Calculated properties

LDA on r²SCAN+rVV10 geometries run on freestanding Hf₀.₅Zr₀.₅O₂ membrane with (100) faces and 6 cation layers, derived from the polar oIII polymorph (Pca2_1), [001] polar axis, Hf and Zr on alternating atomic planes, pristine surfaces (remark: not checked against measurements) finished: surface energy σ (mean of both faces) = 1.82 J m-2, energy with respect to the bulk monoclinic (P21/c) phase = 526.6 meV per cation, E_rel of the parent crystal (reference: bulk monoclinic P21/c) = 43.3 meV per cation, vacuum level offset ΔE_vac (positive polar face minus negative polar face) = -0.18 eV
r²SCAN on r²SCAN+rVV10 geometries run on freestanding rutile-type SnO₂ (P42/mnm) nanosheet with (101) faces and a thickness of 6 cation layers, -2% in-plane biaxial strain, unpassivated (remark: not checked against measurements) finished: surface energy σ (mean of both faces, relative to the equally strained crystal) = 1.66 J m-2, energy relative to the bulk rutile (P42/mnm) phase without strain = 490.8 meV per cation, energy of the equally strained crystal that it was cut from relative to the bulk rutile (P42/mnm) phase without strain = 39.3 meV per cation, absolute vacuum-level difference between the two surfaces = 0.00 eV
r²SCAN+rVV10 run on a free-standing (001) film of 6 cation layers cut from θ (C2/m) Al2O3, indexed on a 11.8 × 2.9 × 5.6 Å cell, 2×1 cell, with 2 HF taken up on each face per 34 Å² cell (remark: not checked against measurements) finished: surface energy σ (mean of both faces, relative to the crystal and free HF at 0 K) = -0.67 J m-2, energy above the bulk α polymorph (corundum, R3̄c) plus free HF at 0 K = -42.9 meV per cation, energy of the crystal that it was cut from relative to the bulk α (corundum, R-3c) phase = 76.9 meV per cation, binding energy per adsorbed HF relative to the pristine film (negative for favorable binding) = -3.628 eV
LDA on r²SCAN+rVV10 geometries run on a free-standing (010) film of 4 cation layers cut from polar orthorhombic (Pca21) HfO2, polar axis c, with 2 × (O replaced by 2 F) on each face per 26 Å² cell (remark: not checked against measurements; it may have no barrier to the lower form; only metastable) finished: surface energy σ (mean of both faces, relative to the crystal and free HF and H2O at 0 K) = -0.93 J m-2, total energy referenced to the monoclinic (P21/c) bulk crystal and isolated HF and H₂O at T = 0 K = -332.4 meV per cation, surface reaction energy for HF on the bare film, per O swapped for 2 F with H₂O eliminated (negative if downhill) = -2.501 eV, absolute vacuum-level difference between the two surfaces = 2.11 eV
r²SCAN+rVV10 run on free-standing (011) slab of monoclinic (P21/c) ZrO₂ with 8 cation layers, 38 Å² surface cell with 3 O chemisorbed on each side of the slab in a peroxide configuration (remark: not checked against measurements) finished: surface energy σ (mean of both faces, relative to the crystal and free O2 at 0 K) = 2.29 J m-2, relative energy (references: bulk monoclinic P21/c and free O₂, 0 K) = 677.9 meV per cation, adsorption energy per O atom as peroxide, relative to the bare film and O₂ (negative if favorable) = 0.386 eV, absolute vacuum-level difference between the two surfaces = 0.01 eV, change in ionization potential relative to the bare film (from the bulk VBM, averaged over both surfaces) = 1.37 eV
RPBE//rev-vdW-DF2 run on ZrSi₂ (zirconium disilicide) in Cmcm, #63, (011) face, outer planes as cut: Si2/Zr/Si/Si at depths of 0.0/0.5/0.7/1.1 Å, axes: 3.7 × 14.8 × 3.7 Å (remark: not checked against measurements; the surface reconstructs far from this termination) finished: surface energy σ (at mid-range chemical potentials) = 1.36 J m-2
r²SCAN+rVV10 on rescaled PBEsol geometries run on Ru (ruthenium) in P6₃/mmc, #194, (303̄4) face, miscut from (101̄1), no reconstruction, short first interlayer spacing on the terrace, lowest-energy step-edge termination (PBEsol), minimum coordination number 7 at Ru (remark: not checked against measurements) finished: surface energy σ = 3.63 J m-2
r²SCAN+rVV10//rev-vdW-DF2 run on TiSi (titanium monosilicide) in Pnma, #62, (011) face, outer planes as cut: Si2/Ti2/Ti2/Si2 at depths of 0.0/0.8/1.5/2.3 Å, axes: 6.5 × 3.6 × 5.0 Å (remark: not checked against measurements) finished: surface energy σ = 2.40 J m-2
r²SCAN on r²SCAN+rVV10 geometries run on a free-standing (11-20) film of 10 cation layers cut from wurtzite (P63mc) GaN, with 3 H2O taken up on each face per 29 Å² cell (remark: the same calculation in r2SCAN+rVV10 missed its lab check) finished: surface energy σ (mean of both faces, relative to the crystal and free H2O at 0 K) = -1.17 J m-2, binding energy per adsorbed H₂O relative to the pristine film (negative for favorable binding) = -1.866 eV
PBEsol run on Mo (molybdenum) in Im3̄m, #229, (901) face, off-cut from (100), not reconstructed (remark: not checked against measurements) finished: surface energy σ = 3.58 J m-2; vs experiment: Mo (Im-3m): mean surface energy 1.96 J/m² (at melting point)
PBEsol on r²SCAN+rVV10 geometries run on self-standing TiO₂(010) film of 3 cationic layers derived from the bulk brookite structure, orientation given in the axes of a 9.2 × 5.4 × 5.1 Å cell, both faces clean (remark: not checked against measurements) finished: surface energy σ (mean of both faces) = 0.92 J m-2, absolute vacuum-level difference between the two surfaces = 0.00 eV
r²SCAN+rVV10//rev-vdW-DF2 run on TaSi₂ (tantalum disilicide) in P6₄22, #181, (112̄0) face, outer planes as cut: Si2/Ta2Si2/TaSi2/Si2 at depths of 0.0/0.1/1.3/2.4 Å (remark: not checked against measurements) finished: surface energy σ = 2.41 J m-2
rev-vdW-DF2 run on Ni₂Si (dinickel silicide) in Pnma, #62, (102) face, outer planes as cut: Ni2/Ni2/Ni/Ni at depths of 0.0/0.3/0.8/1.2 Å, axes: 5.0 × 3.7 × 7.0 Å (remark: not checked against measurements) finished: surface energy σ (at mid-range chemical potentials) = 2.54 J m-2, surface energy σ (Si-poor limit) = 2.39 J m-2, surface energy σ (Si-rich limit) = 2.69 J m-2
PBEsol run on WSi₂ (tungsten disilicide), (3 3 -2) surface, C11b structure, unreconstructed, vicinal to (110), second lowest-energy edge termination in PBEsol at midway chemical potentials, whose least coordinated atom is Si with 5 neighbours, stoichiometric (remark: not checked against measurements) finished: surface energy σ = 2.69 J m-2
one-shot HSE06 on r²SCAN+rVV10 orbitals and geometries run on freestanding corundum-type Ga₂O₃ (α phase, R3̄c) nanosheet with (0001) faces and a thickness of 4 cation layers, orientation given in the axes of a 5.0 × 5.0 × 13.4 Å cell, both faces clean (remark: not checked against measurements) finished: surface energy σ (mean of both faces) = 1.07 J m-2, energy relative to the bulk β (C2/m) phase = 432.0 meV per cation, energy of the crystal that it was cut from relative to the bulk β (C2/m) phase = 72.4 meV per cation
RPBE//rev-vdW-DF2 run on IrSi (iridium monosilicide) in Pnma, #62, (001) face, outer planes as cut: Si/Si/Ir/Ir at depths of 0.0/0.8/1.7/2.3 Å, axes: 5.6 × 3.3 × 6.3 Å (remark: not checked against measurements) finished: surface energy σ (at mid-range chemical potentials) = 2.17 J m-2